Simulation summary

We ran PBEsol+DMFT on Li3CuCl6 (R3, No. 146) and found that its maximum PM-phase persistent d-shell moment is 0.700 Bohr magnetons, its maximum equal-time d-shell moment is 0.966 Bohr magnetons and its effective mass enhancement is 1.883.
We ran HSE06 on Cs2NaScCl6 double perovskite (+2% biaxial strain parallel to (001), zero out-of-plane strain) and found that its electron effective mass m* is 2.91 mₑ.
We ran HSE06 on NaAc2FeO6 (Fm-3m, No. 225) (remark: not the ground state; doubtful) and found that its hole conductivity effective mass (directional harmonic mean) is 3.589 mₑ.
When HfZr2Pt4Ge2Si2 (Immm, No. 71) is calculated with r2SCAN, the volume is 16.6 Å³/atom.
We ran PET-OMat-S (machine-learned potential) on MgSiBi2 (P4/mmm, No. 123) and found that its lowest zone-center optical phonon frequency (negative if imaginary) is 33.11 1/cm.
We ran r2SCAN on AgTlBr2Cl2 (Cm, No. 8) (remark: doubtful: it includes the strain energy of another functional's geometry) and found that its enthalpy of formation is -0.73 eV/atom.
When ScTi2CrO6 (R3, No. 146) is calculated with r2SCAN (remark: doubtful), the electronic density of states near the Fermi level (within about 0.2 eV) is 0.249 states/eV per atom, the spin polarization ratio near the Fermi energy is -86.59 % and the max. atomic spin moment m_s is 2.606 Bohr magnetons.
When Ta5NbC2As2 (Amm2, No. 38) is calculated with PBEsol, the enthalpy of formation is -0.57 eV/atom.
When Sc4SnSe3 (Cmmm, No. 65) ((010) in-plane biaxial strain of -0.75%) is calculated with PBEsol, the volume is 20.6 Å³/atom.
We ran PET-OMat-S (machine-learned potential) on Pt3Ni3GeSi5 (P4mm, No. 99) and found that its G_VRH is 51.82 GPa, its Young's modulus E in the Hill approximation is 140.2 GPa, its elastic constant C11 is 174.2 GPa, its elastic constant C12 is 146.2 GPa, its elastic constant C13 is 126.4 GPa and its elastic constant C33 is 319.6 GPa.
We ran MACE-MPA-0 (machine-learned potential) on Sn2ReS3Se3 (Cm) (remark: doubtful: it includes the strain energy of another functional's geometry) and found that its enthalpy of formation is -0.09 eV/atom.
We ran HSE06 on Y6AsS4 (Cmcm, No. 63) (keeping the Sc6AsS4 lattice) and found that its electronic density of states near the Fermi level (within about 0.4 eV) is 0.393 states/eV per atom.
When InSeO3F (P-1, No. 2) is calculated with HSE06, the calculated band-gap energy is 4.66 eV.
We ran HSE06 on Ta2Ga (I4/mmm, No. 139) (keeping the Ta2Cd lattice) and found that its compression modulus is 94 GPa.
When Pb3MoO6 (C2/m) is calculated with LDA (remark: doubtful: it includes the strain energy of another functional's geometry), the enthalpy of formation is -1.77 eV/atom.
When CuSnAgIn (Pmm2, No. 25) is calculated with PBEsol, the optical extinction coefficient at a wavelength of 589 nm is 5.150 and the optical extinction coefficient at a wavelength of 193 nm is 1.809.
When Ni3Li (Pmm2, No. 25) is calculated with LDA, the electronic density of states near the Fermi level (within about 0.2 eV) is 1.184 states/eV per atom, the mean carrier speed at the Fermi energy is 1.953 10⁵ m/s, the spin polarization ratio near the Fermi energy is -48.09 %, the G_VRH is 69.56 GPa, the Young's modulus E in the Hill approximation is 183.8 GPa and the max. atomic spin moment m_s is 0.440 Bohr magnetons.
When Fe2Cu3Ge (P6_3/mmc, No. 194) is calculated with r2SCAN (remark: doubtful: two programs disagree under PBEsol), the optical extinction coefficient at a wavelength of 589 nm is 3.558.
When Lu2AlNbO7 (Cm, No. 8) is calculated with r2SCAN (remark: doubtful), the hole conductivity effective mass (directional harmonic mean) is 3.288 mₑ.
When Sn4CdS4Te (I4/m, No. 87) is calculated with HSE06, the calculated band-gap energy is 0.60 eV.
When HfPdNiGa (F-43m) is calculated with HSE06, the enthalpy of formation is -0.70 eV/atom.
We ran EAM (force field) on NiAgCu6 (Pmm2) and found that its θ_D^el is 245.5 K.
We ran r2SCAN on BaSrYSbO6 (I-4) and found that its electron effective mass m* is 0.43 mₑ.
When Ag2AlFeCl6I2 (P1) (spins alternating (010) planes) is calculated with HLE17, the magnetic moment per atom is 0.00 μ_B/atom.
When ScOI (C2/m, No. 12) (-3% biaxial strain parallel to (100), zero out-of-plane strain) is calculated with HSE06+D3, the calculated band-gap energy is 3.00 eV.
When Cu3CS4 (I-42m) (+1% uniaxial strain along [001]) is calculated with r2SCAN (remark: doubtful: the average over energy may be far from the value at the Fermi level itself, and can even change the other way), the electronic density of states near the Fermi level (within about 0.2 eV) is 0.628 states/eV per atom.
When C12H12O4 (C2/m) (at 4.5 GPa) is calculated with rVV10, the lowest zone-center optical phonon frequency (negative if imaginary) is 24.56 1/cm.
We ran MACE-MPA-0 (machine-learned potential) on Ta4Au (Fmmm, No. 69) and found that its volume is 18.2 Å³/atom.
When Ba2AuAg3Ge4 (P-4m2) (at 6 GPa) is calculated with LDA, the electronic density of states near the Fermi level (within about 0.2 eV) is 0.456 states/eV per atom.
We ran PBEsol on V5MnOs4 (P4/mmm) (remark: without LO-TO splitting) and found that its highest-frequency Γ mode without LO–TO splitting is 310 1/cm.
We ran PET-OMat-S (machine-learned potential) on Mo2Ni (I4/mcm) and found that its elastic constant C44 is 86.55 GPa, its Poisson's ratio (Voigt–Reuss–Hill average) is 0.357, its speed of sound (longitudinal, polycrystalline) is 5.753 km/s, its transverse wave speed c_T in a polycrystalline solid is 2.715 km/s and its θ_D^el is 376.2 K.
We ran r2SCAN on ScPb2TaO6 (I4/m) and found that its enthalpy of formation is -2.59 eV/atom.